Calculated properties

Crystal  Case  Functional  Remark  Result
reaction Ir(EtCp)* → Ir(cyclo[C(CHCH3)CHCHCHCH])* + H* on Si-terminated IrSi(011) (axes b < a < c)  -  r²SCAN+rVV10//rev-vdW-DF2  this method puts whole depositions too far uphill  reaction energy relative to isolated adsorbed species, without coadsorbate interactions -0.31 eV
*CHCHC(O)CCHC + *O → *CCHC(O)CCHC + *OH on Mo(110)  -  r²SCAN+rVV10//rev-vdW-DF2  not checked against measurements  reaction energy relative to isolated adsorbed species, without coadsorbate interactions 1.02 eV
amorphous SiO₂ with 4.1 OH/nm²  reaction [C2H3O2]* + MoF6 → F* + [C2H3O2]MoF5 at a full inhibitor layer of acetic acid (bound by AcOH + OH* → C2H3O2* + H2O; 3.4 per nm²), simulation cell cross-section 1.45 nm²  rev-vdW-DF2//r²SCAN+rVV10  not checked against measurements; one patch of a glass that a learned potential made; the separated products may be too high; the slab has a lower form  ΔE, separated reactants → separated products -0.12 eV
amorphous HfO2 with 6.7 OH per nm²  reaction O-H* + Ru(EtCp)2 → O-Ru(EtCp)* + EtCpH (Ru(EtCp)2 = bis(ethylcyclopentadienyl)ruthenium), 1.19 nm² cell  rev-vdW-DF2//r²SCAN+rVV10  not checked against measurements; one patch of a glass that a learned potential made  ΔE, separated reactants → adsorbed products 0.07 eV; ΔE, separated reactants → separated products 1.40 eV; reaction energy from the separated reactants to the separated products, with the surface annealed 1.32 eV; desorption energy of the gaseous by-product 1.33 eV
CO₂* → CO* + O* over Ir(111) with a CO precoverage of 5.8 per nm²  cell cross-section 1.03 nm^2  r²SCAN+rVV10//rev-vdW-DF2  not checked against measurements  reaction energy relative to isolated adsorbed species, without coadsorbate interactions -0.69 eV
the reaction Ti(C6H6)(NH3)* → Ti(NH3)* + C6H6* on N/Ti-terminated TiN(100)  -  r²SCAN+rVV10//rev-vdW-DF2  this method puts whole depositions too far uphill  reaction energy relative to isolated adsorbed species, without coadsorbate interactions 1.80 eV
otherwise hydrogen-covered silicon (001)-(2×1) surface  reaction SiCl2(g) → SiCl2* (addition to dangling bonds; the Si atom bridges the two sites) at the two atoms of one dimer (bare Si and bare Si), periodic surface cell, 2.36 nm²  r²SCAN+rVV10  not checked against measurements  reaction energy from separated reactants to product -2.84 eV
dissociation of cyclic CH(SiCl₂)CHCHCHCH* into (Cp)* + SiCl₂* on Ni/Si-terminated NiSi(111)  -  rev-vdW-DF2  not checked against measurements  reaction energy relative to isolated adsorbed species, without coadsorbate interactions -0.20 eV
reaction Al(iPr-amd)I* → Al(iPr-amd)* + I* on Al-terminated θ-CuAl2(001)  iPr-amd: N,N'-diisopropylacetamidinate  rev-vdW-DF2  this method puts whole depositions too far uphill  reaction energy relative to isolated adsorbed species, without coadsorbate interactions 0.20 eV
surface reaction CH₃OH_ads → CH₃O_ads + H_ads on single-crystal Ru(101̄1)  -  optB88-vdW//rev-vdW-DF2  not checked against measurements  reaction energy relative to isolated adsorbed species, without coadsorbate interactions -0.89 eV
CH₂OH* dissociation into CH₂* and OH* on the Al/Ni-terminated NiAl(110) surface  -  rev-vdW-DF2  not checked against measurements  reaction energy relative to isolated adsorbed species, without coadsorbate interactions -0.55 eV
the reaction CH2OH* → HCHO* + H* on Mo/Si-terminated tetragonal MoSi2(110)  -  RPBE//rev-vdW-DF2  not checked against measurements  reaction energy relative to isolated adsorbed species, without coadsorbate interactions -0.56 eV